Calculated properties

[DFT (r2SCAN)] Cu2YBa2TlO7 in P4/mmm: hole effective mass mh* in the (001) plane = 0.37 m_0
[r²SCAN+U] double perovskite UMnSr2O6: m*h,b = 2.0 m_0, mh at 3° to the (100) plane normal = 4.6 m_0, hole eff. mass (3° from c) = 8.8 m_0
[r²SCAN+rVV10] CuAsS2 in Pnma: m*h,b = 0.40 m_0, hole effective mass along the a axis = 1.7 m_0, hole effective mass along [001] = 3.6 m_0
[r²SCAN+U] chromium(II,III) fluoride in C2/c: mh at 21° to the (100) plane normal = 3.7 m_0
[r²SCAN+rVV10] ScCuBaTe2Se in Cmcm: hole effective mass along the a axis = 0.24 m_0, m*h,b = 0.74 m_0, hole effective mass along [001] = 1.0 m_0
[DFT (r2SCAN)] AlPbIO6 in P312: hole effective mass mh* in the (001) plane = 1.0 m_0, hole effective mass along [001] = 0.44 m_0
[r²SCAN+rVV10] NaCdInCl6 in P-31c: hole effective mass mh* in the (001) plane = 8.7 m_0, hole effective mass along [001] = 6.4 m_0
[r²SCAN+U+rVV10] InSnVBr6 in P312: hole effective mass mh* in the (001) plane = 1.3 m_0, hole effective mass along [001] = 0.74 m_0